Calculated properties

Task: estimate the PBEsol result for the (0001) surface plane of trigonal O2 Sn1 (P3₁21) (8.3 Å film).
Answer: mean distance to the nearest neighbour 1.957 Å, distance between the film's outermost nuclei 6.128 Å and shortest distance between two atoms 1.923 Å

Task: estimate the PBE result for the (110) surface plane of orthorhombic Ni2 Ru1 Si6 (Immm) (9.5 Å film).
Answer: mean distance to the nearest neighbour 2.349 Å, distance between the film's outermost nuclei 7.679 Å and shortest distance between two atoms 2.324 Å

Task: estimate the PBEsol result for the (110) surface plane of cubic Ba2 O6 Ta1 Y1 (Fm3̄m) (8.9 Å film).
Answer: mean distance to the nearest neighbour 2.142 Å, distance between the film's outermost nuclei 8.473 Å and shortest distance between two atoms 1.860 Å

Q: What does r²SCAN give for the (100) surface plane of o-HfO₂ (Pca2₁) (5.2 Å film)?
A: The mean distance to the nearest neighbour is 1.987 Å, the distance between the film's outermost nuclei is 4.479 Å and the shortest distance between two atoms is 1.980 Å.

Q: What does PBE give for the (100) surface plane of monoclinic ordered Zr₀.₅Ti₀.₅O₂ (C2/m) (10.3 Å film)?
A: The mean distance to the nearest neighbour is 1.979 Å, the distance between the film's outermost nuclei is 9.090 Å and the shortest distance between two atoms is 1.915 Å.

Q: What does LDA give for the (110) surface of NbNiSi (F-43m) (3.9 Å film)?
A: The mean distance to the nearest neighbour is 2.326 Å, the distance between the film's outermost nuclei is 1.983 Å and the shortest distance between two atoms is 2.284 Å.

Q: What does PBE give for a sheet of Sn3H (with Cl for the outermost H)?
A: The mean distance to the nearest neighbour is 2.613 Å, the height between the outermost atoms is 13.19 Å and the distance from a replaced site to the nearest atom of the rest of the film is 2.361 Å.

Task: estimate the PBEsol result for the (110) surface plane of tetragonal Co4 Rh1 (I4/m) (4.0 Å film).
Answer: mean distance to the nearest neighbour 2.354 Å, distance between the film's outermost nuclei 2.906 Å and shortest distance between two atoms 2.328 Å

Q: What does r2SCAN+D3(BJ) give for a nanosheet of trigonal S1 Se1 W1 (P3̄m1) (4 layers)?
A: The mean distance to the nearest neighbour is 2.450 Å, the height between the outermost atoms is 22.32 Å and the mean spacing of the layers is 6.344 Å.

Q: What does PBEsol give for the (010) surface plane of monoclinic In1 N4 Sc1 Y2 (C2/m) (6.7 Å film)?
A: The mean distance to the nearest neighbour is 2.136 Å, the distance between the film's outermost nuclei is 5.076 Å and the shortest distance between two atoms is 2.077 Å.

Task: estimate the PBEsol result for the (110) surface of MnZn (Pm-3m) (4.2 Å film).
Answer: mean distance to the nearest neighbour 2.585 Å, distance between the film's outermost nuclei 2.673 Å and shortest distance between two atoms 2.585 Å

Q: What does PBE give for the (010) surface of CdZn2SSe2 (Cm) (4.1 Å film)?
A: The mean distance to the nearest neighbour is 2.362 Å, the distance between the film's outermost nuclei is 2.583 Å and the shortest distance between two atoms is 2.265 Å.

Q: What does PBEsol give for the (0001) surface plane of hexagonal NbSi₂ (10.9 Å film)?
A: The mean distance to the nearest neighbour is 2.574 Å, the distance between the film's outermost nuclei is 8.838 Å and the shortest distance between two atoms is 2.545 Å.

Q: What does PBE give for the (100) surface plane of monoclinic Co1 Fe2 Ni3 (C2) (8.1 Å film)?
A: The mean distance to the nearest neighbour is 2.439 Å, the distance between the film's outermost nuclei is 6.119 Å and the shortest distance between two atoms is 2.410 Å.

Q: What does PBEsol give for the (001) surface plane of C49 TiSi₂ (5.3 Å film)?
A: The mean distance to the nearest neighbour is 2.477 Å, the distance between the film's outermost nuclei is 3.749 Å and the shortest distance between two atoms is 2.373 Å.

Q: What does PBE give for the (11-20) surface of Cs2PdC2 (P-3m1) (8.6 Å film)?
A: The mean distance to the nearest neighbour is 2.167 Å, the distance between the film's outermost nuclei is 5.887 Å and the shortest distance between two atoms is 1.271 Å.